Computed values

| compound | space group | system | method | remark | surface energy per unit area [J/m^2] |
|---|---|---|---|---|---|
| ScS | P63/mmc | (10-12) surface | r²SCAN | - | 1.1 |
| (C2H6)(CH4)(HCl)2(PBrF2) | P1 | (1 1 1) surface plane | r²SCAN+rVV10 | perhaps lowered by a distortion | 0.1 |